Computed values

2H-zinc sulfide, +2% biaxial strain in the (0001) plane | PBEsol | calculated band gap 1.82 eV; vs experiment: unstrained ZnS (2H, P63mc): band gap = 3.91 eV (2 K, gap at Gamma)
Cd2PbO4 (space group Pbam) | r2SCAN | calculated band gap 0.24 eV; vs experiment: Cd2PbO4 (amorphous): optical gap = 1.8 eV
monoclinic Y2ScIn3N6 (space group C2) | GLLB-SC | calculated band gap 2.44 eV
tetragonal MgGaAlSe4 (space group I-4), at 4 GPa | AM05 | calculated band gap 2.38 eV